First-principles data

According to r2SCAN+D3(BJ)-ATM, a neutral Cu vacancy in Cu2GaAlO4 [P-3m1] (32-atom cell) has a net spin magnetisation per cell of 1 μB and a largest single-site spin moment (m_max) of 0.165 μB.
According to GGA-PBE, a (001)-cut slab of AuCu₅ intermetallic (film thickness ~13 Å, {111}-oriented with respect to the parent cubic axes, Zn in place of the outermost Cu) has a mean nearest-neighbour (NN) spacing of 2.597 angstrom, a geometric thickness (center to center of the outermost atoms) of 11.36 angstrom and a substituent–host nearest-neighbor distance in the film of 2.814 angstrom.
At the LAK level, a neutral Ge vacancy in GeSi7 [Pm] (32-atom cell, Ge-rich) (remark: doubtful: it includes the strain energy of another functional's geometry) shows a formation energy E_f of 4.08 eV.
According to PBE+D4, Bi_Te in In₂Ga₂Se₃Te [P3m1] (substitution level 1/4) (remark: doubtful: it includes the strain energy of another functional's geometry) has a ΔE_sub of 0.98 eV.
At the DFT-LDA level, In₃Ga₂ intermetallic [I4/mmm] (remark: doubtful) shows a density of electronic states g(E) within roughly 0.4 eV on either side of the Fermi level of 0.377 states/eV per atom.
According to r²SCAN, F_O in Ba₃BAsO₃ [P6₃/mmc] (16.7% F doping) (remark: doubtful: the moment doesn't fit the electron count, so bands are partly filled on this k-mesh) has a net spin magnetisation per cell of 0.761 μB and a largest single-site spin moment (m_max) of 0.035 μB.
According to DFT-LDA, a neutral Zr-on-Ti antisite in HfZrTiN3 [P3m1] (under +1.5% of biaxial strain in the (0001) plane, 24-atom cell, from the pure elements) (remark: doubtful: it includes the strain energy of another functional's geometry) has a formation energy E_f of -0.16 eV.
According to rev-vdW-DF2, a (010)-oriented beta-NaFeO2-type magnesium silicon nitride surface (12.9 Å thick film) has an electron affinity of 2.77 eV.